First-principles data

pristine β-Si$_3$N$_4$(10$\bar{1}$0), C atom (in C2H3O2; bonded to 2 O and C) of reacted acetic acid (split into C2H3O2 (on Si) and H (on N)), 0.76 nm⁻² coverage | r2SCAN on r2SCAN+rVV10 geometries (remark: other products may be lower) | initial-state Bader charge of C (no core hole): 1.57 e